Crystal & Symmetry & Method & Result \\
\hline
LiPb$_{2}$InSe$_{4}$ (lithium lead indium selenide) & C2/m & derived from perturbation theory for the dielectric response (r2SCAN) & highest principal index of refraction 3.53; ⟨Z*⟩(In) 4.75 e \\
vysotskite (palladium monosulfide) & - & derived from perturbation theory for the dielectric response (r2SCAN) & highest principal index of refraction 4.68; ⟨Z*⟩(Pd) -0.43 e \\
LiTaN$_{2}$ (lithium tantalum nitride) & I4$_{1}$/amd & derived from perturbation theory for the dielectric response (r2SCAN) & highest principal index of refraction 3.25; largest principal component of the Born dynamical charge on tantalum 8.81 e \\
ditantalum pentoxide (Ta$_{2}$O$_{5}$) & Cmmm & derived from perturbation theory for the dielectric response (r2SCAN) & highest principal index of refraction 2.44; largest principal component of the Born dynamical charge on tantalum 9.80 e \\
Ge1 Hg2 Se4 & I$\bar{4}$ & derived from perturbation theory for the dielectric response (r2SCAN) & highest principal index of refraction 3.11; ⟨Z*⟩(Ge) 2.84 e \\
ScTaS4 & P2/m & derived from perturbation theory for the dielectric response (r2SCAN) & highest principal index of refraction 3.87; largest principal component of the Born dynamical charge on scandium 5.97 e \\
BaNbO2N & Pmc21 & derived from perturbation theory for the dielectric response (r2SCAN) & highest principal index of refraction 2.52; largest principal component of the Born dynamical charge on niobium 7.17 e \\
K2PdSe2 & Immm & derived from perturbation theory for the dielectric response (r2SCAN) & highest principal index of refraction 2.97; ⟨Z*⟩(Pd) 0.68 e \\
KTlTe2 & P63/mmc & derived from perturbation theory for the dielectric response (r2SCAN) & highest principal index of refraction 2.57; ⟨Z*⟩(Tl) 1.74 e \\
demicheleite-(Cl) (bismuth thiochloride) & - & derived from perturbation theory for the dielectric response (r2SCAN) & highest principal index of refraction 2.82; ⟨Z*⟩(Bi) 4.13 e \\
Janus SnSeS & - & derived from perturbation theory for the dielectric response (r2SCAN) & highest principal index of refraction 2.96; ⟨Z*⟩(Sn) 3.92 e \\
LiTlTe (lithium thallium telluride) & F$\bar{4}$3m & derived from perturbation theory for the dielectric response (r2SCAN) & highest principal index of refraction 3.71; ⟨Z*⟩(Tl) 2.53 e \\
Cl2 Hf1 K4 Te3 & P2$_{1}$/m & derived from perturbation theory for the dielectric response (r2SCAN) & highest principal index of refraction 2.48; largest principal component of the Born dynamical charge on hafnium 6.96 e \\
TlI-type stannous sulfide & - & derived from perturbation theory for the dielectric response (r2SCAN) & highest principal index of refraction 4.51; ⟨Z*⟩(Sn) 4.50 e \\
Ge2 K1 Sb1 Te4 & R$\bar{3}$m & derived from perturbation theory for the dielectric response (r2SCAN) & highest principal index of refraction 5.43; ⟨Z*⟩(Sb) 7.25 e \\
Cl1 Sc1 Te1 & Pmmn & derived from perturbation theory for the dielectric response (r2SCAN) & highest principal index of refraction 3.02; largest principal component of the Born dynamical charge on scandium 5.18 e \\